DFT (r2SCAN) predicts that AgPH2Se2 (No. 12) has a largest principal effective mass of holes of 6.52 m_0, a separation ΔE between the top valence band and the next lower band at the hole band edge of 0.34 eV, a minimum energy separation to the next conduction band for states near the CBM of 0.78 eV, a minimum energy spacing between the highest and second-highest valence bands near the band edge of 0.14 eV and a r2SCAN hole effective mass averaged in the layer plane of 0.75 m_0.
vdW-DF3-opt2 gives Cl2OF4 (No. 5) a calculated minimum direct band gap of 2.15 eV.